Task: estimate the r2SCAN result for YAu2ZnAl2 (P-3m1).
Answer: shear modulus G 29.6 GPa, elastic modulus 80.9 GPa, negative ratio of transverse to axial strain 0.37, volumetric mass density 8.94 g cm⁻³, bulk modulus 97.8 GPa and universal anisotropic index 1.9

Q: What does r2SCAN+rVV10 give for Mg3(PO4)2·8H2O (C2/c)?
A: The mean atomic volume is 8.2 A^3/atom.

Task: estimate the r2SCAN result for Cr3Mn3P2 (C2).
Answer: C46 -9.2 GPa

Q: What does r2SCAN+rVV10 give for C13H11Cl2CuN3OS (P-1)?
A: The m_e* is 13.00 m₀.

Task: estimate the r2SCAN + SOC result for Sr3LaMn2Ti2O12 (R-3m).
Answer: magnetocrystalline anisotropy coefficient 0.65 MJ/m³ and anisotropy energy E_ani 0.47 meV per magnetic atom

Q: What does r2SCAN give for Y4PdSe3 (Cmmm)?
A: The lightness (L*) is 62, the a* coordinate in CIELAB color space is 1, the b* coordinate in CIELAB colour space is 3 and the CIELAB chroma C* is 3.

Q: What does r2SCAN+rVV10 give for C24H16CoN10Se2 (P-1)?
A: The hole effective mass along a direction 16° from [111] is 3.4 m₀, the hole effective mass along a direction 16° from [1−10] is 3.7 m₀ and the hole effective mass along a direction 7° from [11−1] is 22 m₀.

Q: What does HSE06 give for EuVF6 (R-3)?
A: The magnitude of the largest Eu magnetic moment within atomic spheres is 5.91 μB and the magnitude of the largest V magnetic moment within atomic spheres is 1.51 μB.